Crystal  System  Theory  Resistivity–mean free path product, constant-λ approximation [×10⁻¹⁶ Ω m²]
Ti2Ni-type Mg2Pd  r2SCAN-relaxed structure  LAK  16.7